Computed values

Task: estimate the harmonic transition-state theory on optB88-vdW//rev-vdW-DF2 result for the reaction IrO(chd)* → IrO* + chd* on Ir(211) (chd: 1,3-cyclohexadiene) (remark: the same calculation in rev-vdW-DF2 missed its lab check on barriers; an adsorbate's ring lies on the surface, and has nearly left its metal; DFT didn't follow the whole path).
Answer: decadic logarithm of the forward rate coefficient in s⁻¹ at 200 °C 11.8, decadic logarithm of the forward rate coefficient in s⁻¹ at 300 °C 12.0 and decadic logarithm of the forward rate coefficient in s⁻¹ at 400 °C 12.1

Q: What does harmonic transition-state theory on optB88-vdW//rev-vdW-DF2 give for the reaction Rh(hfac)(CO)2* → Rh(CF3C(O)CC(CF3)O)(CO)2* + H* on Rh(211) precovered with 5.6 NH per nm² (1.78 nm² cell, hfac: hexafluoroacetylacetonate) (remark: the same calculation in rev-vdW-DF2 missed its lab check on clean surfaces' barriers; may be too fast, as any rise to the separated fragments isn't counted)?
A: The decadic logarithm of the forward rate coefficient in s⁻¹ at 200 °C is 0.3, the decadic logarithm of the forward rate coefficient in s⁻¹ at 300 °C is 2.5, the decadic logarithm of the forward rate coefficient in s⁻¹ at 400 °C is 4.1 and the log₁₀ of the reaction probability per gas-surface collision at 300 °C, without blocking by the layer is 0.0.

Q: What does harmonic transition-state theory on optB88-vdW//rev-vdW-DF2 give for the reaction Ru(cymene)(chd)* + O* → Ru(chd)* + cyclo[C(CH(CH3)2)CHCHC(CH3)(O)CHCH]* on Ru(10-15) precovered with 5.9 O per nm² (1.69 nm² cell, chd: 1,3-cyclohexadiene, cymene: p-cymene) (remark: the same calculation in rev-vdW-DF2 missed its lab check on clean surfaces' barriers; the layer rearranges into a higher form than its reference, and a lower one may exist; an adsorbate's ring lies on the surface, and has nearly left its metal; an adsorbed state may be short-lived; it may split as it lands; the search may have missed a lower arrangement of the layer; an earlier saddle may be higher; may be too fast, as any rise to the separated fragments isn't counted)?
A: The log10(k_f/s⁻¹) at 200 °C, per site at unit coverages is -8.0, the log10(k_f/s⁻¹) at 300 °C, per site at unit coverages is -4.4 and the log10(k_f/s⁻¹) at 400 °C, per site at unit coverages is -1.8.